Calculations on AgPO2 (P4mm) (at 1.5 GPa) with PBEsol yield a lowest optical phonon at the zone centre (negative if imaginary) of 50.94 cm⁻¹.

Calculations on rhombohedral GaP (gallium monophosphide) (R-3m, No. 166) (biaxially strained by +3.6% in the (0001) plane) with PBEsol yield a lowest optical phonon at the zone centre (negative if imaginary) of 67.00 cm⁻¹.

With PBEsol, we obtain for cubic Al3Co (Pm-3m, No. 221) (+3% [111] uniaxial strain) a lowest optical phonon at the zone centre (negative if imaginary) of 102.0 cm⁻¹.

Calculations on rhombohedral MgGeN2 (magnesium germanium nitride) (R-3m, No. 166) with PBE yield a lowest optical phonon at the zone centre (negative if imaginary) of 122.7 cm⁻¹.

Calculations on cuprite (red copper oxide) (uniaxial strain ∥ [110]: +4.5%, transverse dimensions constant) with rigid-ion Morse (force field) yield a lowest optical phonon at the zone centre (negative if imaginary) of 50.35 cm⁻¹.

With r2SCAN, we obtain for A15 IrTi3 (-2.4% [111] uniaxial strain) a lowest optical phonon at the zone centre (negative if imaginary) of 113.3 cm⁻¹.

Calculations on GaAlAsSb (P3m1) (+0.8% biaxial strain in the (0001) plane) with PET-OMat-S (machine-learned potential) yield a lowest optical phonon at the zone centre (negative if imaginary) of 56.05 cm⁻¹.

With MACE-MPA-0 (machine-learned potential), we obtain for α-BIBO a lowest optical phonon at the zone centre (negative if imaginary) of 120.2 cm⁻¹.

With MACE-MPA-0 (machine-learned potential), we obtain for trigonal CIn2S (P3m1, No. 156) a lowest optical phonon at the zone centre (negative if imaginary) of 50.54 cm⁻¹.

Calculations on tetragonal AsAuLi2O4 (P-42m, No. 111) with PBEsol yield a lowest optical phonon at the zone centre (negative if imaginary) of -109.7 cm⁻¹.

With PBEsol, we obtain for hcp copper (P6_3/mmc, No. 194) (biaxially strained by -1.2% in the (11-20) plane) a lowest optical phonon at the zone centre (negative if imaginary) of 112.8 cm⁻¹.

With PET-OMAD-S (machine-learned potential), we obtain for orthorhombic GeSi (Pmma, No. 51) a lowest optical phonon at the zone centre (negative if imaginary) of 92.61 cm⁻¹.